Computed values

DFT (PBEsol) gives the C interstitial at the 48.9° asymmetric Σ51 (1 -4 0)/(-10 -2 7) grain boundary in bcc Mo (site 104 of 123, sorted from most to least stable with an ML potential, 0.81 solute atoms nm⁻²) (remark: not checked against measurements) an E_seg relative to the most stable site in bulk Mo (negative if bound) of -0.16 eV.